DFT results

crystal	system	method	remark	result
anatase TiO$_2$ co-doped with 1 Nd and 1 Ta on Ti sites per 16 formula units	stress-free P1 structure, lowest-energy arrangement identified	PBEsol	not checked against measurements; 4f levels left out	calculated band gap 2.12 eV
parallel heterobilayer of MgBr$_2$ on SnSe$_2$ with AbC AbC stacking	stacking listed bottom to top, anions in uppercase, layers strained to a common in-plane lattice constant	HSE06 on r2SCAN+rVV10 geometries	not checked against measurements	calculated band gap 1.49 eV
vanadium- and nitrogen-doped TiO$_2$ anatase (1 V in place of titanium and 1 N in place of oxygen in 16 formula units)	lowest in energy of the configurations tested, no applied stress, space group Pm	LDA	not checked against measurements	calculated band gap 1.78 eV
(Zn, Hf) co-doped layered hexagonal Al$_{0.67}$Sc$_{0.33}$N with 2.08% Zn and 2.08% Hf on the cation sites, layers held flat	fully relaxed, single Al$_{30}$Sc$_{16}$HfZnN$_{48}$ SQS	PBEsol	the same calculation in HSE06 missed its lab check	calculated band gap (counting any defect levels) 1.60 eV